Simulation summary

TaTi2Co8Ni [Pmm2] | MACE-MPA-0 (machine-learned potential) | volume per atom: 11.9 Å³/atom
ordered InP0.75As0.25 [Amm2], uniaxially strained by +1% along [001] | GFN1-xTB (tight binding) | volume per atom: 27.0 Å³/atom
Co3PtGeSi3 [Pm] | r²SCAN | volume per atom: 12.7 Å³/atom
WVC2 [Pmm2], -4.5% (001) biaxial strain | r²SCAN | volume per atom: 9.3 Å³/atom